DFT results

compound, space group, method, bulk modulus [GPa]
Mg3ZnCd, Imm2, PBEsol, 48
TaCoSi, Cmcm, MACE-MPA-0 (machine-learned potential), 224
Au4CuIn, C2/m, PBEsol, 150
half-Heusler NbIrSn, -, PBEsol, 190
NaPtAgGe2, I-4m2, HSE06, 73
Ti3AlB4, Pmmm, PET-OMAD-S (machine-learned potential), 185
Sc4SnC2Se, P-6m2, PBEsol, 108
ScIn2AlN4, Cmmm, SevenNet-0 (machine-learned potential), 191
Ti4Al3, P6/mmm, PBEsol, 122
Sr2Sc, R-3m, HSE06, 17
CuAsS, Pmn2_1, PBEsol, 95
MgCd5S4Te2, Cm, SevenNet-0 (machine-learned potential), 43
ZnIn2SiO6, R3, MACE-MPA-0 (machine-learned potential), 99
Cd4MgSe4Te, Imm2, PET-OMat-S (machine-learned potential), 42
ScPt5Al2, I4/mmm, PBEsol, 214
Ca2RhZn3, R-3m, PBEsol, 76